First-principles data

α-cristobalite SiO$_{2}$(101) with single silanols (one OH per surface Si) at 4.9 per nm², reaction O-AlEt2* + NH3 → O-AlEt(NH2)* + C2H6 (co-reactant's ligand exchange; following O-H* + AlEt3 → O-AlEt2* + C2H6; the grafted Al is bonded to one O and one OH of the surface), 1.63 nm² supercell by r2SCAN+rVV10 -> ZPE correction to the activation barrier, relative to the adsorbed state -0.11 eV, zero-point energy correction to the transition-state energy relative to the separated reactants 0.02 eV, ZPE contribution to the adsorption energy of the precursor state before reaction 0.13 eV, zero-point correction to ΔE$_{rxn}$, from the separated reactants to the separated products 0.09 eV
otherwise H-saturated Si(001)(2×1), reaction BH3(g) → BH2* + H* (dissociative adsorption) at the two atoms of one dimer (bare Si and bare Si), 2.36 nm² supercell by r2SCAN+rVV10 (remark: the saddle covers only a later part of the step) -> ZPVE correction to the barrier height, referenced to the path's starting point -0.04 eV, zero-point energy correction to the transition-state energy relative to the separated reactants 0.06 eV